{"formula": "NH/Rh(100)", "case": "A = 1.16 nm²", "xc": "optB88-vdW//rev-vdW-DF2", "mean formation energy per adsorbate (0.9 per nm², against NH3(g) and H2(g)) [eV]": -0.44, "mean formation energy per adsorbate (3.4 per nm², against NH3(g) and H2(g)) [eV]": -0.42, "mean formation energy per adsorbate (5.2 per nm², against NH3(g) and H2(g)) [eV]": -0.31, "mean formation energy per adsorbate (6.9 per nm², against NH3(g) and H2(g)) [eV]": -0.26}